r2SCAN+rVV10 shifted to the HSE06 gap predicts that C6H3CsN2O6 (space group P-1, #2) has a refractive index at long wavelengths of 2.00, an electronic permittivity of 4.02, a refractive index at 589 nm of 2.28, a birefringence at long wavelengths of 0.913, a birefringence at 589 nm of 1.441 and an onset of direct absorption at 1 per μm of 2.42 eV.

r2SCAN shifted to the HSE06 gap gives CsFeUN3 (space group P21/m, #11) a refractive index at long wavelengths of 2.89, an electronic permittivity of 8.33, a refractive index at 589 nm of 2.19, a birefringence at long wavelengths of 1.269, a birefringence at 589 nm of 0.467 and an onset of direct absorption at 1 per μm of 1.48 eV.